Computed values

When Nb₄VO₁₂ in #1 is calculated with r2SCAN+U, with HSE06's ε∞, the static permittivity is 37.2.
We ran r2SCAN+rVV10 on Nb3SBr4Cl3 in P3m1 and found that its bulk modulus is 32 GPa.
When Y₂Ti₃O₉ in #62 is calculated with r2SCAN+rVV10, the net moment is 0.00 μB per atom.
When Bi2TeO6 in P21/c is calculated with r2SCANh, the volume is 13.1 Å³ per atom.